{"compound": "Al3Ni2W", "space_group": "P4/mmm", "method": "PET-OMat-S (machine-learned potential)", "bulk modulus K [GPa]": 173}
{"compound": "Ca3GeF2", "space_group": "Cmcm", "method": "PET-MAD-S 1.6 (machine-learned potential)", "bulk modulus K [GPa]": 42}
{"compound": "AlRuBiLaO6", "space_group": "R3", "method": "DFT (PBEsol)", "bulk modulus K [GPa]": 184}
{"compound": "AlIn3As2Sb2", "space_group": "P3m1", "method": "MACE-MPA-0+D3(BJ) (machine-learned potential)", "bulk modulus K [GPa]": 49}
{"compound": "TiMo2SiC4", "space_group": "P3m1", "method": "HSE06 hybrid DFT", "bulk modulus K [GPa]": 216}
{"compound": "MgZrSiO5", "space_group": "Cc", "method": "MACE-MPA-0 (machine-learned potential)", "bulk modulus K [GPa]": 107}
{"compound": "Ba2ZrTaO6", "space_group": "P4/mmm", "method": "MACE-MPA-0 (machine-learned potential)", "bulk modulus K [GPa]": 149}
{"compound": "ordered Ba0.8Ca0.2O", "space_group": "I4/m", "method": "SevenNet-l3i5 (machine-learned potential)", "bulk modulus K [GPa]": 69}
{"compound": "Nb5TaAs2P4", "space_group": "Imm2", "method": "DFT (PBEsol)", "bulk modulus K [GPa]": 196}
{"compound": "VNi5", "space_group": "P4/mmm", "method": "MACE-MPA-0 (machine-learned potential)", "bulk modulus K [GPa]": 200}
{"compound": "MgIr3", "space_group": "Cmmm", "method": "HSE06 hybrid DFT", "bulk modulus K [GPa]": 278}
{"compound": "RhTiAs", "space_group": "F-43m", "method": "MACE-MPA-0 (machine-learned potential)", "bulk modulus K [GPa]": 152}
{"compound": "Pt5Rh", "space_group": "C2/m", "method": "DFT (PBEsol)", "bulk modulus K [GPa]": 290}
{"compound": "Al2GaSc2N5", "space_group": "R-3m", "method": "DFT (PBEsol)", "bulk modulus K [GPa]": 231}
{"compound": "In2ZnLaCd", "space_group": "I4mm", "method": "SevenNet-0 (machine-learned potential)", "bulk modulus K [GPa]": 56}
{"compound": "Rh2BaO6", "space_group": "P-31m", "method": "HSE06 hybrid DFT", "bulk modulus K [GPa]": 97}
{"compound": "ZrNi6Al", "space_group": "P4/mmm", "method": "HSE06 hybrid DFT", "bulk modulus K [GPa]": 190}
{"compound": "Ag2Lu3YO4", "space_group": "Amm2", "method": "DFT (PBEsol)", "bulk modulus K [GPa]": 90}
{"compound": "NiNbSi2", "space_group": "P4/nmm", "method": "DFT (PBEsol)", "bulk modulus K [GPa]": 186}
{"compound": "Zn2Si", "space_group": "Fm-3m", "method": "DFT (PBEsol)", "bulk modulus K [GPa]": 85}
{"compound": "AlSc2Y3N6", "space_group": "P3m1", "method": "PET-OMat-S (machine-learned potential)", "bulk modulus K [GPa]": 174}
{"compound": "WRuCoPd", "space_group": "Pmmm", "method": "DFT (PBEsol)", "bulk modulus K [GPa]": 293}
{"compound": "Ga2In2AsSb3", "space_group": "P3m1", "method": "PET-MAD-S 1.6 (machine-learned potential)", "bulk modulus K [GPa]": 47}
{"compound": "BeSiBiSb", "space_group": "Cc", "method": "PET-OMAD-S (machine-learned potential)", "bulk modulus K [GPa]": 53}
{"compound": "Cu2Zn4GeSi", "space_group": "P-6m2", "method": "MACE-MPA-0 (machine-learned potential)", "bulk modulus K [GPa]": 91}
{"compound": "In3Ni2Co", "space_group": "P4/mmm", "method": "PET-OMat-S (machine-learned potential)", "bulk modulus K [GPa]": 114}
{"compound": "InNbTi2", "space_group": "Fm-3m", "method": "DFT (PBEsol)", "bulk modulus K [GPa]": 136}
{"compound": "Hg2Cd3SeTe4", "space_group": "R3m", "method": "PET-OMat-S (machine-learned potential)", "bulk modulus K [GPa]": 34}
{"compound": "BiMgKBr6", "space_group": "P312", "method": "DFT-LDA", "bulk modulus K [GPa]": 19}
{"compound": "ZnCaOSe", "space_group": "P63mc", "method": "SevenNet-0+D3(BJ) (machine-learned potential)", "bulk modulus K [GPa]": 71}
{"compound": "InCrHf2", "space_group": "P4/mmm", "method": "HSE06 hybrid DFT", "bulk modulus K [GPa]": 126}
{"compound": "IrCo4", "space_group": "R-3m", "method": "DFT (PBEsol)", "bulk modulus K [GPa]": 247}